cubic ScIr₃B (space group Pm3̄m) | r2SCAN | crystal elongation from the Wulff construction 1 | flatness of the Wulff construction 1 | surface area fraction of the dominant form on the equilibrium crystal shape 32 % | weighted surface energy of the Wulff shape 2.228 J/m^2 | E_form (5 nm NP) -0.463 eV/atom | sphericity of the Wulff shape 0.97
orthorhombic Ca₂In (space group Pnma) | r²SCAN+rVV10 | crystal elongation from the Wulff construction 1.01 | flatness of the Wulff construction 1.07 | surface area fraction of the dominant form on the equilibrium crystal shape 19 % | weighted surface energy of the Wulff shape 0.79 J/m^2 | E_form (5 nm NP) -0.272 eV/atom | sphericity of the Wulff shape 0.96